First-principles data

LAK on r2SCAN geometries predicts that an In atom (bonded to 5 O and 1 H; to 5 O without the defect; 2.33 Å from the defect) at an O vacancy holding two H (charge 0; as two H on metals; the missing O was bonded to 1 In and 2 Ga; nearest metals Ga at 2.0 Å, In at 2.0 Å, Ga at 2.4 Å, Ga at 3.0 Å and Ga at 3.2 Å) in amorphous In-Ga oxide (In:Ga = 1:5) (remark: such values missed their lab check, which had only other elements; a learned potential made the glass) has a QCC C_Q for In-115 of -265 MHz.

DD-PBE0 on HSE06 geometries predicts that the yttrium–nitrogen complex (YZr–NO) in ZrSiO<sub>4</sub> (zirconium(IV) silicate) (I4<sub>1</sub>/amd) (charge 0, spin 1, about Cs symmetry, nucleus: Zr with 7 O at 2.06 to 2.30 Å and 1 N at 2.26 Å, 2.26 Å from the atom with the most spin) (remark: the isotropic part is numerically unsure by about 3 MHz; the isotropic part lacks core polarization) has an a<sub>iso</sub>(⁹¹Zr) of 9.61 MHz.

DFT-r2SCAN gives an O vacancy with 2 N in place of 2 O beside it near the interface of amorphous SiO2 on amorphous InGaZnO4 (0.8 Å into the amorphous InGaZnO4 from interface 1) (remark: one site in one model; involves a charge at which two N have bonded as N2 or its anion; includes a wider rearrangement of the stack; an unsure charge correction; its depth differs with its charge; the same calculation in HSE06 missed its lab check) a +6/0 trap level above the valence band edge of amorphous InGaZnO<sub>4</sub> of 1.10 eV and a +5/0 trap level above the valence band edge of amorphous InGaZnO<sub>4</sub> of 1.12 eV.

r2SCAN+rVV10 gives the etch step *Ga + *NH + HCl(g) + H2O(g) → *Ga-Cl + *NH-H + H2O(g) (HCl splitting its H-Cl bond over Ga and NH, with H2O as the proton's relay) on GaN(10-10), with one NH2 on each top Ga and one H on each top N (0.99 nm² cell) a vacuum-aligned HOMO level of the starting slab of -5.09 eV, a pre-reaction lowest unoccupied energy level of the slab with respect to vacuum of -2.53 eV, a highest occupied energy level of the slab relative to vacuum after the reaction step and removal of any gaseous product of -5.64 eV and a bottom of the slab's unoccupied states relative to vacuum at the end of the step, with any evolved gas removed of -3.07 eV.

PBEsol on HSE06 geometries predicts that interstitial Ti in diamond cubic Si (Fd-3m) (charge 0, spin 1, about C3v symmetry, nucleus: Ti with 10 Si at 2.43 to 2.78 Å, part of the defect and with the most spin) (remark: transition-metal guests' couplings missed their lab check; the ground state is unsure; much of the isotropic part may be the PAW potential's error; the orbital term is left out, and may be large) has a ⁴⁷Ti isotropic hyperfine coupling constant of 7.99 MHz.

DD-RSH-CAM predicts that a rhodium-on-magnesium substitution (RhMg) in ordered Mg<sub>0.25</sub>Zn<sub>0.75</sub>Se (P-43m) (ordered alloy) has a nearest-neighbour distance d<sub>NN</sub> of Rh (neighbour: Se), charge +2 of 2.36 angstrom, a Rh displacement from the ideal lattice site, charge state +2 of 0.11 angstrom, a nearest-neighbour distance d<sub>NN</sub> of Rh (neighbour: Se), charge +1 of 2.43 angstrom, a Rh displacement from the ideal lattice site, charge state +1 of 0.00 angstrom, a nearest-neighbour distance d<sub>NN</sub> of Rh (neighbour: Se), charge 0 of 2.51 angstrom and a Rh displacement from the ideal lattice site, charge state 0 of 0.01 angstrom.

r2SCAN on HSE06 geometries gives the scandium–niobium complex (ScZr–NbZr) in m-zirconium oxide (charge -1, spin 1/2, about C1 symmetry, nucleus: O with 1 Nb at 2.04 Å and 2 Zr at 2.05 to 2.18 Å, 2.04 Å from the atom with the most spin) a ¹⁷O NQCC of -1.23 MHz and a N↑ − N↓ in the atom's Voronoi cell of 0.025 electrons.

binary-encounter-Bethe (BEB) theory on G0W0 levels//ωB97X-D3(BJ) predicts that gaseous Mn(MeCp) (name: (methylcyclopentadienyl)manganese) (remark: not checked against measurements) has an electron-impact total ionization cross section (TICS) at 50 eV of 18.0 Å², an electron-impact total ionization cross section (TICS) at 70 eV of 18.8 Å², an electron-impact total ionization cross section (TICS) at 100 eV of 18.3 Å², an electron-impact total ionization cross section (TICS) at 200 eV of 14.7 Å², an electron-impact total ionization cross section (TICS) at 500 eV of 8.77 Å² and an electron-impact total ionization cross section (TICS) at 1000 eV of 5.37 Å².

DFT-HSE06 gives the zinc–magnesium complex (ZnGa–MgGa) in monoclinic gallia (most stable configuration of each charge state) (remark: the spin is unsure; the supercell may bias an open shell's anisotropy; not checked against measurements) a ΔE<sub>f</sub> (q = 0) at a hydrostatic volume change ΔV/V<sub>0</sub> = -1.5% of 141 meV, a ΔE<sub>f</sub> (q = 0) at a hydrostatic volume change ΔV/V<sub>0</sub> = +1.5% of -144 meV, a ΔE<sub>form</sub> (-2% biaxial strain, (001) plane, q = 0) of 343 meV, a ΔE<sub>form</sub> (+2% biaxial strain, (001) plane, q = 0) of -456 meV, a change in defect formation energy at -1% strain under uniaxial stress along [100], charge state 0 of 92 meV and a change in defect formation energy at +1% strain under uniaxial stress along [100], charge state 0 of -97 meV.

PBEsol ΔSCF on r2SCAN+rVV10 geometries predicts that a surface Hf atom (bonded to 5 O, and to F of the adsorbate; 1.2 Å below the adsorbate-free surface's top heavy atom) beside reacted XeF2 (split into Xe (with no bond to the surface) and 2 × F (on Hf)) on hydroxyl-covered monoclinic HfO<sub>2</sub>(001) with a bridging OH density of 7.6 × 10¹⁴ cm⁻² (surface coverage 0.95 nm⁻²) (remark: its lab check passed, but had no case like this; its calibration, in a metal, may not carry over; other products may be lower; less sure for a transition metal in a compound) has a Hf 4f7/2 BE (vs. E<sub>vac</sub> of the adsorbate-free surface, one-point calibration to experiment) of 21.46 eV.

transition-state theory on rev-vdW-DF2//r2SCAN+rVV10 predicts that the reaction GaCl3(g) → GaCl2* + Cl* (dissociative adsorption) at two atoms of one trimer (bare As and bare As) on bare GaAs(111)B surface in its (2×2) phase (1.66 nm² slab cell) (remark: r2SCAN+rVV10 missed its lab check on barriers) has a lg(r/s⁻¹) per free surface site, gas → TS, 1 Torr, 400 °C of -0.7, a lg(r/s⁻¹) per free surface site, gas → TS, 1 Torr, 550 °C of -0.2, a lg(r/s⁻¹) per free surface site, gas → TS, 1 Torr, 700 °C of 0.2, a log₁₀ of the first-order rate constant for reaction from the adsorbed state, in s⁻¹, at 400 °C of 5.2, a log₁₀ of the first-order rate constant for reaction from the adsorbed state, in s⁻¹, at 550 °C of 6.6 and a log₁₀ of the first-order rate constant for reaction from the adsorbed state, in s⁻¹, at 700 °C of 7.6.

DFT-PBEsol predicts that Zn substituting for Si at the (131) twin boundary in C54 TiSi2 (one solute atom per 0.73 nm², with a the shortest axis and c the longest) (remark: not checked against measurements) has an E<sub>seg</sub>,min (from a substitutional site in bulk TiSi<sub>2</sub>, negative if bound) of -0.51 eV.

DFT-r2SCAN gives an O atom (bonded to 1 In and 2 Ga; 3.55 Å from the defect) at interstitial H (charge -1; as H on metal; nearest metals Ga at 1.5 Å, In at 2.7 Å, Ga at 2.8 Å, Ga at 3.5 Å and Ga at 3.6 Å) in amorphous oxide of In and Ga in the atomic ratio 1:2 (remark: not checked against measurements; a learned potential made the glass; usually not the lowest form at this charge; includes a lasting rearrangement of the glass; without the cell's charged background, about 0.2 eV higher per unit of positive charge; with the core hole its sign may differ) an O 1s binding energy shift in the initial-state approximation, relative to the O mean in the pristine film of 0.04 eV and an O 1s binding energy shift in the initial-state approximation, relative to the same atom without the defect of -0.08 eV.

optB88-vdW//rev-vdW-DF2 predicts that the reaction MoH2Cp2* → MoH2(Cp)* + (Cp)* on Si-terminated tetragonal MoSi2(112) precovered with 7.3 H per nm² (simulation cell of 1.65 nm² in the surface plane) (remark: the same calculation in rev-vdW-DF2 missed its lab check on clean surfaces' barriers; the surface itself rearranges; the layer rearranges into a higher form than its reference, and a lower one may exist; DFT didn't follow the whole path; the clean surface's value is doubtful) has a change in transition-state energy from the clean surface, with both energies relative to the gas of 1.06 eV.

HSE06 on r2SCAN geometries predicts that an O atom (neighbours Ga at 1.78 Å (which has 4 O), Zn at 1.96 Å (3 O), In at 2.12 Å (5 O); 2.52 Å from the defect) at an O vacancy with one H 2.4 Å away (charge -1; as H on metal; the missing O was bonded to 2 In, 1 Ga and 1 Zn; the metals nearest to the vacant site are In at 1.7 Å, Ga at 1.9 Å, Zn at 2.3 Å, In at 2.6 Å and Zn at 3.4 Å) in non-crystalline In–Ga–Zn oxide with [In]:[Ga]:[Zn] = 1:3:6 (remark: such values missed their lab check; a learned potential made the glass; it may ionize in a larger cell; metals trap two of the electrons, and in HSE06 such forms are almost never as stable as charge +1) has an oxygen-17 quadrupolar coupling C_Q of 5.17 MHz and a quadrupolar asymmetry of 0.71.

PBEsol ΔSCF on r2SCAN+rVV10 geometries predicts that a C atom (bonded to 3 H and N; C-N 1.49 Å; one of 6 alike) of intact adsorbed Ti(NMe2)4 on clean β-Si<sub>3</sub>N<sub>4</sub>(0001) surface (surface coverage 0.67 nm⁻²) (remark: its lab check passed, but had no case like this; the surface is metastable, as it has a lower form; at best metastable, as a reacted form is lower) has a C 1s BE (vs. E<sub>vac</sub> of the adsorbate-free surface, one-point calibration to experiment) of 291.27 eV.

B3LYP-D4/C-PCM gives the first transition state in the aqueous cleavage of the Si-O bond of Si(CH3)(OH)2-OSiH3 (a cluster model of a low-k organosilicate) by water (no further explicit waters, etchant at 1 mol/L, associative path; at this point: Si-O forms) a r(Si–O_leaving) of 1.720 angstrom, a magnitude of the imaginary vibrational frequency of 127 cm^-1, a bond-forming Si–O distance of 2.068 angstrom and an attack angle relative to the bond to the leaving group of 78 degrees.

r2SCAN+rVV10 gives a single W adatom on 3%-biaxially-tensile-strained graphene (remark: this method missed its lab check on barriers; functionals disagree on its spin) a minimum activation energy for surface diffusion by hopping of 0.028 eV.

HISS gives a tungsten-on-aluminum substitution (WAl) in alpha-aluminium oxide (net spin moment: 3 μB for charge 0, 2 μB for charge -1) (remark: a lower state was found) a generalised configuration coordinate offset ΔQ between the 0 and -1 charge states of 1.94 amu^½ Å and a largest shift in atomic position between the relaxed 0 and -1 charge states of 0.13 angstrom.

CCSD(T)//ωB97X-D3(BJ) gives the gas-phase oxidative addition Ir(EtCp) + Cl2 → Ir(EtCp)Cl2 (remark: the same calculation in ωB97M-V missed its lab check on transition metals' reaction enthalpies; strong spin-orbit coupling is left out) a ΔH<sub>r</sub>(T = 298 K) of -609.9 kJ mol⁻¹.

r2SCAN+rVV10//rev-vdW-DF2 predicts that the reaction SiF3I* → SiF3* + I* on Co/Si-terminated CoSi2(110) (remark: the same calculation in rev-vdW-DF2 missed its lab check) has a reaction barrier measured from the adsorbed reactant of 0.33 eV and an apparent activation energy relative to the gas-phase reactant of -0.24 eV.

r2SCAN+rVV10 gives a gain peak (mostly the antisymmetric deformation of CH3 bonded to C) in the infrared difference spectrum (after less before, reacting groups only, field normal to the surface, 20 cm-1 line width) of the step Si-H* + Hf(NEtMe)4 → Si-Hf(NEtMe)3* + HNEtMe on (2×1)-reconstructed Si<sub>0.5</sub>Ge<sub>0.5</sub>(100) surface with each dimer atom capped by a single H (lateral cell size 1.2 nm²) (remark: one random arrangement of the alloy; the product may have lower forms) a harmonic vibrational frequency of 1463 cm^-1.

RPBE predicts that diffusion of the pair of substitutional Ru and a vacancy on Ni sites along the (110) twin boundary in MnP-type NiSi (remark: not checked against measurements) has a ΔE<sub>m</sub> ([001]) of 2.18 eV, a ΔE<sub>m</sub> ([1-10]) of 2.18 eV, a minimum migration barrier over directions, relative to the bulk value of -0.46 eV and a migration barrier in the easiest direction minus the bulk's, plus the segregation energy of -0.95 eV.

DD-PBE0 on HSE06 geometries gives the vacancy–hafnium complex (VAl–HfAl) in 2H-aluminium nitride (charge -1, spin 1/2, about C1 symmetry, nucleus: Al with 4 N at 1.87 to 1.89 Å, 1.89 Å from the atom with the most spin) (remark: the isotropic part lacks core polarization) an a<sub>iso</sub>(²⁷Al) of -25.6 MHz and an axial part b of the aluminum-27 hyperfine interaction (A∥ = A<sub>iso</sub> + 2b) of 1.25 MHz.